[optB86b-vdW] antiparallel bilayer of MoS2 in AbA CbC stacking, stacking listed bottom to top, anions in uppercase (remark: not checked against measurements): interlayer shear mode of rigid layers = 16.9 cm-1, interlayer breathing mode of rigid layers = 33.7 cm-1
[rev-vdW-DF2] parallel-stacked bilayer HfSe₂ (AbC AbC), stacking listed bottom to top, anions in uppercase (remark: not checked against measurements): interlayer shear mode of rigid layers = 15.4 cm-1, interlayer breathing mode of rigid layers = 28.3 cm-1
[optB86b-vdW] a parallel bilayer of PtSe2 in AbC AbC stacking, sites lettered from the bottom, anions in capitals (remark: not checked against measurements): interlayer shear mode of rigid layers = 25.6 cm-1, interlayer breathing mode of rigid layers = 25.7 cm-1
[optB86b-vdW] parallel-stacked bilayer PtS₂ (AbC AbC), stacking listed bottom to top, anions in uppercase (remark: not checked against measurements): interlayer shear mode of rigid layers = 29.4 cm-1, interlayer breathing mode of rigid layers = 26.7 cm-1
[optB86b-vdW] bilayer of α-In2Se3-type In2S3 (fourfold side up) on α-In2Se3-type In2S3 (fourfold side down) in AbBcA BcAaB stacking, stacking listed bottom to top, anions in uppercase (remark: not checked against measurements): interlayer shear mode of rigid layers = 16.4 cm-1, interlayer breathing mode of rigid layers = 24.6 cm-1